DFT results

Crystal  Space group  Theory  Optical absorption edge at 1 μm⁻¹ (direct transitions only) [eV]  Calculated offset of the absorption onset above the band gap [eV]  Optical absorption edge at 10 μm⁻¹ (direct transitions only) [eV]  α_direct at λ = 589 nm [per μm]  Maximum theoretical PV efficiency for a 0.5-micrometer-thick absorber (direct absorption only) [%]
GaNaK2O3  Cmme, No. 67  r2SCAN shifted to the HSE06 gap  4.44  0.10  5.10  0.00  0.0